Calculated properties

| formula | symmetry | case | functional | result |
|---|---|---|---|---|
| (10-11)-oriented Ni15Mn2Ca2 surface | R-3m, No. 166 | - | DFT-r2SCAN | H adsorption energy (r2SCAN) -0.76 eV; adsorption energy of CO calculated with the r²SCAN functional -2.414 eV; r2SCAN adsorption energy of H relative to that of CO 1.66 eV |
| SrNiSn3 | I4mm | (100) surface | DFT-r2SCAN | H adsorption energy (r2SCAN) -0.197 eV; adsorption energy of CO calculated with the r²SCAN functional -1.53 eV; r2SCAN adsorption energy of H relative to that of CO 1.33 eV |
| Au8Sn3 | P-1 | (-111) surface | DFT-r2SCAN | H adsorption energy (r2SCAN) 0.23 eV; adsorption energy of OOH calculated with the r²SCAN functional 3.504 eV; r2SCAN adsorption energy of H relative to that of OOH -3.27 eV |
| (001)-oriented Pd4GeSb surface | Pnma, No. 62 | slab: large | DFT-r2SCAN | H adsorption energy (r2SCAN) -0.42 eV; S adsorption energy (r2SCAN) -1.253 eV; r2SCAN adsorption energy of H relative to that of S 0.83 eV |
| (110)-oriented Ga3Co4Nb surface | Im-3m, No. 229 | - | DFT-r2SCAN | H adsorption energy (r2SCAN) -0.65 eV; adsorption energy of OH calculated with the r²SCAN functional -1.316 eV; r2SCAN adsorption energy of H relative to that of OH 0.67 eV |
| (131)-oriented CuPrGe2 surface | Cmcm, No. 63 | - | DFT-r2SCAN | H adsorption energy (r2SCAN) 0.00 eV; S adsorption energy (r2SCAN) -1.68 eV; r2SCAN adsorption energy of H relative to that of S 1.68 eV |
| (01-12)-oriented L11 CuNi surface | R-3m, No. 166 | - | DFT-r2SCAN | H adsorption energy (r2SCAN) -0.66 eV; S adsorption energy (r2SCAN) -1.957 eV; r2SCAN adsorption energy of H relative to that of S 1.30 eV |
| (001)-oriented Nb7B4C4 surface | Immm, No. 71 | - | DFT-r2SCAN | H adsorption energy (r2SCAN) 0.28 eV |
| (010)-oriented ZrGe3 surface | Cmcm, No. 63 | - | DFT-r2SCAN | H adsorption energy (r2SCAN) -0.28 eV |
| Ba2Pd17 | R-3m | (10-11) surface | DFT-r2SCAN | H adsorption energy (r2SCAN) -0.70 eV; O adsorption energy (r2SCAN) 0.68 eV; r2SCAN adsorption energy of H relative to that of O -1.38 eV |
| Nb2HfC3 | Immm, No. 71 | slab: large | DFT-r2SCAN | H adsorption energy (r2SCAN) 0.189 eV |
| (10-12)-oriented GaCo4Fe surface | P3m1, No. 156 | slab: large | DFT-r2SCAN | H adsorption energy (r2SCAN) -0.69 eV; S adsorption energy (r2SCAN) -2.395 eV; r2SCAN adsorption energy of H relative to that of S 1.71 eV |
| (20-1)-oriented MoZrSb4 surface | Cm, No. 8 | slab: large | DFT-r2SCAN | H adsorption energy (r2SCAN) -0.17 eV; S adsorption energy (r2SCAN) -1.19 eV; r2SCAN adsorption energy of H relative to that of S 1.02 eV |
| Ca2Ir2O7 | Imma | (110) surface, slab: large | DFT-r2SCAN | H adsorption energy (r2SCAN) -1.765 eV |
| (021)-oriented NiCu2O3 surface | Pmmn, No. 59 | slab: large | DFT-r2SCAN | H adsorption energy (r2SCAN) -1.146 eV |
| (001)-oriented monoclinic Ta6S surface | - | - | DFT-r2SCAN | H adsorption energy (r2SCAN) -1.268 eV |
| (111)-oriented C15 Laves phase Pd2Ba surface | Fd-3m, No. 227 | - | DFT-r2SCAN | H adsorption energy (r2SCAN) -0.84 eV; O adsorption energy (r2SCAN) -0.61 eV; r2SCAN adsorption energy of H relative to that of O -0.23 eV |
| AlFe5Si4 | P4/mmm, No. 123 | - | DFT-r2SCAN | H adsorption energy (r2SCAN) -0.73 eV; S adsorption energy (r2SCAN) -2.23 eV; r2SCAN adsorption energy of H relative to that of S 1.50 eV |
| (010)-oriented Hf3CBi surface | Cmcm, No. 63 | slab: large | DFT-r2SCAN | H adsorption energy (r2SCAN) -1.16 eV |
| (100)-oriented gold surface | - | slab: large | DFT-r2SCAN | H adsorption energy (r2SCAN) 0.08 eV; Cl adsorption energy (r2SCAN) -0.46 eV; r2SCAN adsorption energy of H relative to that of Cl 0.54 eV |
| (201)-oriented Zn3CuNi4 surface | P4/mmm, No. 123 | slab: large | DFT-r2SCAN | H adsorption energy (r2SCAN) -0.818 eV; adsorption energy of CO calculated with the r²SCAN functional -2.11 eV; r2SCAN adsorption energy of H relative to that of CO 1.30 eV |
| Cr5Ga | P-3m1 | (11-20) surface, slab: large | DFT-r2SCAN | H adsorption energy (r2SCAN) -0.87 eV; adsorption energy of OH calculated with the r²SCAN functional -1.763 eV; r2SCAN adsorption energy of H relative to that of OH 0.89 eV |
| (110)-oriented AlFeSi surface | I4mm, No. 107 | - | DFT-r2SCAN | H adsorption energy (r2SCAN) -0.154 eV |
| (11-21)-oriented Mn3N surface | P6_322, No. 182 | - | DFT-r2SCAN | H adsorption energy (r2SCAN) -0.741 eV; adsorption energy of CO calculated with the r²SCAN functional -1.65 eV; r2SCAN adsorption energy of H relative to that of CO 0.91 eV |
| Mn5Co24 | I-43m | (110) surface | DFT-r2SCAN | H adsorption energy (r2SCAN) -0.72 eV; S adsorption energy (r2SCAN) -2.32 eV; r2SCAN adsorption energy of H relative to that of S 1.60 eV |
| (101)-oriented MoPuC2 surface | Pnma, No. 62 | - | DFT-r2SCAN | H adsorption energy (r2SCAN) -0.52 eV; adsorption energy of OH calculated with the r²SCAN functional -1.972 eV; r2SCAN adsorption energy of H relative to that of OH 1.46 eV |
| (100)-oriented Al8Fe5 surface | I-43m, No. 217 | slab: large | DFT-r2SCAN | H adsorption energy (r2SCAN) -0.33 eV; adsorption energy of CH3 calculated with the r²SCAN functional 0.10 eV; r2SCAN adsorption energy of H relative to that of CH3 -0.44 eV |
| (10-10)-oriented NiAs-type titanium monoantimonide surface | - | - | DFT-r2SCAN | H adsorption energy (r2SCAN) -0.77 eV; S adsorption energy (r2SCAN) -2.43 eV; r2SCAN adsorption energy of H relative to that of S 1.66 eV |
| SnAgSc | P-62m, No. 189 | - | DFT-r2SCAN | H adsorption energy (r2SCAN) -0.91 eV; Cl adsorption energy (r2SCAN) -2.85 eV; r2SCAN adsorption energy of H relative to that of Cl 1.94 eV |
| (010)-oriented Cu3BiS4 surface | Pmn2_1, No. 31 | - | DFT-r2SCAN | H adsorption energy (r2SCAN) -0.33 eV; Cl adsorption energy (r2SCAN) 0.00 eV; r2SCAN adsorption energy of H relative to that of Cl -0.32 eV |
| UPd2Si2 | I4/mmm | (103) surface | DFT-r2SCAN | H adsorption energy (r2SCAN) -0.52 eV; adsorption energy of CO calculated with the r²SCAN functional -1.606 eV; r2SCAN adsorption energy of H relative to that of CO 1.08 eV |
| (100)-oriented titanium mononitride surface | - | - | DFT-r2SCAN | H adsorption energy (r2SCAN) 0.25 eV; adsorption energy of OH calculated with the r²SCAN functional -0.917 eV; r2SCAN adsorption energy of H relative to that of OH 1.17 eV |